Calculated properties

Within MS-B86bl, a neutral Al vacancy (site 3 of 3) in LaY2Al9 (C2/m) (36-atom cell) is found to have an electronic density of states near the Fermi level (within about 0.4 eV) of 0.481 states/eV per atom. The N_{i}^{×} defect in V2Ti3ZrSi6 (Pm, No. 6) (supercell of 24 atoms) was studied in SCAN+rVV10, where its electronic density of states near the Fermi level (within about 0.4 eV) equals 0.578 states/eV per atom. Ag3AsSe4 (P-43m) was studied in HSEsol, where its electronic density of states near the Fermi level (within about 0.4 eV) equals 0.232 states/eV per atom. The Zr_{Sc} defect (5-fold site) in Sc5Te3 (P63/mcm, No. 193) (1-in-20 replacement) was studied in HSE06, where its electronic density of states near the Fermi level (within about 0.4 eV) equals 0.639 states/eV per atom.